Calculated properties

- orthorhombic C₂I₃N₂Rb [Pmmn, no. 59]: r2SCAN+rVV10 rubidium 4p occupation number per atom 6.0, mean energy of the filled rubidium 4p states measured from the valence band edge -9.52 eV, carbon 2p occupation number per atom 2.3, mean energy of the filled carbon 2p states measured from the valence band edge -3.99 eV, nitrogen 2p occupation number per atom 3.6, mean energy of the filled nitrogen 2p states measured from the valence band edge -3.63 eV
- triclinic Br₈ClNb₂ [P1̄, no. 2]: r2SCAN+rVV10 niobium 4d occupation number per atom 3.7, bromine 4p occupation number per atom 5.2, mean energy of the filled bromine 4p states measured from the valence band edge -3.09 eV, chlorine 3p occupation number per atom 5.3, mean energy of the filled chlorine 3p states measured from the valence band edge -4.45 eV
- C16H10CdN4O4S2 [P-1]: r2SCAN+rVV10 nitrogen 2p occupation number per atom 3.9, mean energy of the filled nitrogen 2p states measured from the valence band edge -5.32 eV, hydrogen 1s occupation number per atom 0.6, mean energy of the filled hydrogen 1s states measured from the valence band edge -6.91 eV, sulfur 3p occupation number per atom 3.9, mean energy of the filled sulfur 3p states measured from the valence band edge -3.74 eV
- cubic NbRuV₂ [Fm3̄m, no. 225]: DFT-r2SCAN niobium 4d occupation number per atom 4.5, occupied Nb 4d band center relative to the Fermi level -2.12 eV, vanadium 3d occupation number per atom 3.8, occupied V 3d band center relative to the Fermi level -1.84 eV, ruthenium 4d occupation number per atom 7.2, occupied Ru 4d band center relative to the Fermi level -3.08 eV
- tetragonal Ca₂PtRh₃Sn₄ [P4̄m2, no. 115]: DFT-r2SCAN rhodium 4d occupation number per atom 8.6, occupied Rh 4d band center relative to the Fermi level -2.42 eV, platinum 5d occupation number per atom 9.1, occupied Pt 5d band center relative to the Fermi level -3.69 eV, tin 5s occupation number per atom 1.4, occupied Sn 5s band center relative to the Fermi level -7.95 eV
- monoclinic BiLa₂O₆Rh [P2₁/c, no. 14]: DFT-r2SCAN lanthanum 5d occupation number per atom 1.2, mean energy of the filled lanthanum 5d states measured from the valence band edge -4.03 eV, lanthanum 4f occupation number per atom 0.2, mean energy of the filled lanthanum 4f states measured from the valence band edge -2.97 eV, bismuth 6s occupation number per atom 1.7, mean energy of the filled bismuth 6s states measured from the valence band edge -8.93 eV
- monoclinic Pd₄PtTi [C2/m, no. 12]: DFT-r2SCAN titanium 3d occupation number per atom 2.6, occupied Ti 3d band center relative to the Fermi level -2.68 eV, palladium 4d occupation number per atom 9.3, occupied Pd 4d band center relative to the Fermi level -3.13 eV, platinum 5d occupation number per atom 9.0, occupied Pt 5d band center relative to the Fermi level -3.41 eV
- orthorhombic ordered HgSe₀.₇₅S₀.₂₅ [Pmn2₁, no. 31]: r2SCAN+rVV10 mercury 5d occupation number per atom 10, occupied Hg 5d band center relative to the Fermi level -6.67 eV, selenium 4p occupation number per atom 5.0, occupied Se 4p band center relative to the Fermi level -2.58 eV, sulfur 3p occupation number per atom 5.0, occupied S 3p band center relative to the Fermi level -3.01 eV
- Hf2Pt2InBi [I-42d]: DFT-r2SCAN hafnium 5d occupation number per atom 2.9, mean energy of the filled hafnium 5d states measured from the valence band edge -2.50 eV, platinum 5d occupation number per atom 8.8, mean energy of the filled platinum 5d states measured from the valence band edge -4.05 eV, indium 5s occupation number per atom 1.2, mean energy of the filled indium 5s states measured from the valence band edge -6.07 eV
- hexagonal GaNb₂V₃ [P6₃/mmc, no. 194]: DFT-r2SCAN gallium 4p occupation number per atom 2.5, occupied Ga 4p band center relative to the Fermi level -2.86 eV
- orthorhombic Ba₃CuPd₂ [Pnma, no. 62]: DFT-r2SCAN barium 5p occupation number per atom 6.0, occupied Ba 5p band center relative to the Fermi level -14.14 eV, palladium 4d occupation number per atom 9.7, occupied Pd 4d band center relative to the Fermi level -2.70 eV, copper 3d occupation number per atom 9.8, occupied Cu 3d band center relative to the Fermi level -2.75 eV
- Y2IrGa3 [Cm]: DFT-r2SCAN yttrium 4d occupation number per atom 2.0, occupied Y 4d band center relative to the Fermi level -2.51 eV, iridium 5d occupation number per atom 8.1, occupied Ir 5d band center relative to the Fermi level -2.57 eV, gallium 4s occupation number per atom 1.1, occupied Ga 4s band center relative to the Fermi level -6.82 eV
- K2TeI6 [P21/c]: r2SCAN+rVV10 potassium 3p occupation number per atom 6.0, mean energy of the filled potassium 3p states measured from the valence band edge -12.85 eV, tellurium 5s occupation number per atom 2.0, mean energy of the filled tellurium 5s states measured from the valence band edge -11.29 eV, tellurium 5p occupation number per atom 3.2, iodine 5p occupation number per atom 5.4
- orthorhombic Ba₂Bi₄PtRh [Amm2, no. 38]: r2SCAN+rVV10 bismuth 6s occupation number per atom 1.8, occupied Bi 6s band center relative to the Fermi level -11.14 eV, bismuth 6p occupation number per atom 3.6, occupied Bi 6p band center relative to the Fermi level -2.87 eV
- cubic CoNbRhZn [F4̄3m, no. 216]: DFT-r2SCAN niobium 4d occupation number per atom 4.4, occupied Nb 4d band center relative to the Fermi level -3.04 eV, cobalt 3d occupation number per atom 7.8, occupied Co 3d band center relative to the Fermi level -2.38 eV, rhodium 4d occupation number per atom 8.4, occupied Rh 4d band center relative to the Fermi level -3.27 eV
- tetragonal Pd₁₂Sn₃Zr [P4/mmm, no. 123]: DFT-r2SCAN zirconium 4d occupation number per atom 2.7, occupied Zr 4d band center relative to the Fermi level -3.25 eV, palladium 4d occupation number per atom 9.3, occupied Pd 4d band center relative to the Fermi level -3.03 eV, tin 5s occupation number per atom 1.4, occupied Sn 5s band center relative to the Fermi level -7.75 eV